Computed values

MgZnAl (space group Cmcm); PET-OMAD-S (machine-learned potential); Hill shear modulus 23.86 GPa; Hill-averaged Young's modulus 62.97 GPa; ν (Hill average) 0.320; aggregate compressional wave velocity VP 4.966 km s⁻¹; transverse acoustic velocity vT in polycrystalline form 2.556 km s⁻¹; Debye temperature from elastic constants 327.1 K
monoclinic Bi3SbS3Te3 (space group No. 6), uniaxial strain ε = -1.6% along [010]; SevenNet-0+D3(BJ) (machine-learned potential) (remark: without LO-TO splitting); highest phonon wavenumber at q = 0 (without LO–TO splitting) 214 cm^-1
TaC2 (space group P6/mmm); LDA; calculated band gap Eg 0.0 eV
tetragonal AlBAs2 (space group No. 115), (001)-plane biaxial strain: -1.5%; r2SCAN+D3(BJ); total energy per atom referenced to zero strain 4.913 meV per atom; avg. in-plane stress (+ = tension) -2.994 GPa